DFT results

## Sn on Si's site near the interface of SiO2 on Si0.75Ge0.25(001) strained to Si, 1.1 Å into the amorphous SiO2 from interface 1, at a site bonded to 4 O
DFT (r2SCAN) results
remark: one site in one model; one charge is only metastable; the same calculation in HSE06 missed its lab check
(0/-1) charge transition level above the VBM of Si0.75Ge0.25: 1.50 eV
(0/-2) charge transition level above the VBM of Si0.75Ge0.25: 0.92 eV

## Zn0.67Mg0.33O with 16.7% cation-site Ca doping in the layered-hexagonal (h-BN-type) phase, layers held planar, stress-free, one quasi-random Zn24Mg16Ca8O48 cell
r²SCAN+rVV10 results
remark: not checked against measurements
cell parameter a: 3.528 Å
lattice parameter c: 4.399 Å

## Al_Hf near the a-HfO2/a-Al2O3 interface, 2.2 Å into the amorphous HfO2 from interface 2, at a site bonded to 6 O
TASK results
remark: one site in one model; shallow levels aren't counted
stable defect charge at E_F − E_V = 0, with E_V that of a-HfO2: 1 e
charge state of lowest formation energy at the conduction band minimum of amorphous HfO2: -1 e

## cubic NbC (Fm-3m), vacancy-mediated nickel diffusion, on C's site, paired with a vacancy of C
DFT (r2SCAN) results
Bader charge of Ni in the lowest-energy configuration: -1.08 e
magnetic moment of the nickel atom in the minimum-energy configuration: 0 μ_B
ground-state relaxation volume: 6.6 Å^3
shortest Ni-Nb distance in the lowest-energy state: 2.39 Å

## (CH3)2NNH2 coadsorbed with EtCp on Rh(111) (EtCp preadsorbed at 1.9 nm⁻²), 1.57 nm² cell
rev-vdW-DF2 results
net Bader charge of the adsorbate: 0.19 e
work function change upon adsorption, ΔΦ: -0.43 eV
highest harmonic wavenumber of the adsorbate: 3323 cm^-1

## B substituting for Si at the coincidence interface of Si-terminated CoSi2(111) with N-terminated wurtzite AlN(000-1), one solute atom per 1.10 nm², matched at 9:13 surface cells, rotated by 13.9°, AlN strained by 0.7% and 0.7%
RPBE results
remark: the same calculation in r2SCAN missed its lab check; an idealized interface, with no sites tried inside the AlN; the conductor would break within itself first; includes a transfer of charge that parted faces wouldn't have
Rice-Wang change in work of separation per solute atom, solute on the AlN fracture surface (negative if embrittling): -2.59 eV

## NiAl (Pm-3m), randomly placed Mo atoms on Ni sites, 6.1 per 100 lattice sites, or 12% of the Ni sites, atoms at rest, averaged over directions
LDA + Kubo-Greenwood on PBEsol geometries results
ρ_0: 67.3 μΩ cm
residual resistivity per unit defect concentration: 11 μΩ cm per % of sites

## fluorinated Y2O3(111) surface of the bixbyite phase at a F coverage of 3.1 nm⁻², reaction Y* + 3 F* + SiI4(g) → Y vacancy + YF2I(g) + SiFI3(g) at a top Y atom (originally bonded to 3 O and 3 F), 1.94 nm² cell
rev-vdW-DF2//r²SCAN+rVV10 results
remark: r2SCAN+rVV10 missed its lab check on which materials etch
overall reaction energy per atom removed: 7.49 eV

## a single Co adatom at a close-packed step of Ag(100)
transition-state theory on RPBE with r²SCAN+rVV10's prefactor results
remark: the same calculation in r2SCAN+rVV10 missed its lab check on barriers
hopping rate per path for step descent at 25 °C: 10 s⁻¹
hopping rate per path for step descent at 100 °C: 2200 s⁻¹
hopping rate per path for step descent at 250 °C: 960000 s⁻¹
hopping rate per path for step descent at 400 °C: 2.8e+07 s⁻¹

## V_O near the a-Al2O3/1L-WSe2 interface, 1.7 Å into the amorphous Al2O3 from interface 1, at a site bonded to 3 Al
HSE06+D3(BJ) results
remark: one site in one model; one charge is only metastable; this method missed its lab check; includes rebonding
optical (+1 → 0) transition level above the monolayer WSe2 VBM: 1.63 eV
Franck-Condon shift in the final state of the +1 → 0 charge transition: 1.71 eV
mass-weighted distortion ΔQ (+1/0): 7.1 amu^½ Å

## zinc-blende GaP (F-43m), vacancy of P, net spin 1 μB at charge 0 and 0 μB at charge -1
HISS results
remark: one charge is never the lowest (negative U); one vibration describes it poorly; such values missed their lab check
S_HR in charge state 0, from the geometry of charge state -1: 61
effective harmonic phonon energy of the q = 0 potential energy curve in the 0/-1 configuration coordinate diagram: 11 meV
S_HR in charge state -1, from the geometry of charge state 0: 52
effective harmonic phonon energy of the q = -1 potential energy curve in the 0/-1 configuration coordinate diagram: 16 meV
PL band width W(0 K) for electron capture by the 0 state: 0.15 eV
PL FWHM (0 K, hole capture, initial charge -1): 0.16 eV

## Ga_Hf near the a-HfO2/a-InGaZn4O7 interface, 0.4 Å into the amorphous HfO2 from interface 2, at a site bonded to 7 O
hybrid DFT (HSE06) results
remark: one site in one model; a metastable level; involves a charge at which the stack's own anions bond to each other; this method missed its lab check; includes rebonding
mass-weighted distortion ΔQ (+1/0): 13.4 amu^½ Å